DFT results

Ba2MgTeO6 [Fm-3m], (100) surface, ending in half a plane of Ba over O / DFT-r2SCAN / γ<sub>surf</sub> 1.30 J/m2
Zr<sub>5</sub>N<sub>6</sub> [C2/m], neutral N-site vacancy (V<sub>N</sub>), 8j site at (0.24, 0.17, 0.24), N-rich conditions / DFT-r2SCAN / defect formation energy without geometry optimisation 4.19 eV / total moment difference (final − initial) 0.0 Bohr magnetons